crystal	case	theory	remark	result
OH + H on Si(100)-(2×1), one each per dimer, OH same-side along the row	one impact of a neutral 25 eV Ar atom, incident along the normal, aimed at a point 0.1 Å from the highest Si atom, on a line that passes 0.97 Å from H 2.0 Å above the top and 0.73 Å from O 1.5 Å above the top, slab at 0 K, depths below the host's highest atom, negative above it	r²SCAN molecular dynamics	the total energy wasn't well conserved; one trajectory, not a mean	net potential-energy increase ΔE_p after 1.2 fs -0.01 eV; net potential-energy increase ΔE_p after 7.1 fs 0.12 eV; net potential-energy increase ΔE_p after 13 fs 1.47 eV; net potential-energy increase ΔE_p after 20.3 fs 6.78 eV; net potential-energy increase ΔE_p after 21.4 fs 7.13 eV; net potential-energy increase ΔE_p after 29.2 fs 3.27 eV
hydroxylated monoclinic HfO2(-111) surface carrying 2.3 terminal and 2.3 bridging OH per nm², modified by 0.8 added HCl per nm²	recoil ejection of H2O from the surface, kick along the outward normal to the group H2O as a whole, which has 1 O-Hf bond to the surface and whose O lies 0.59 Å below the highest atom, 1.31 nm² cell at 0 K, one trajectory after a recoil of 1.709 eV	r²SCAN molecular dynamics	may be off, as the trajectory didn't conserve energy well	net potential-energy increase ΔE_p after 13.3 fs 0.46 eV; net potential-energy increase ΔE_p after 28.3 fs 0.92 eV; net potential-energy increase ΔE_p after 47.8 fs 1.17 eV; net potential-energy increase ΔE_p after 70.3 fs 1.28 eV; net potential-energy increase ΔE_p after 97.3 fs 1.32 eV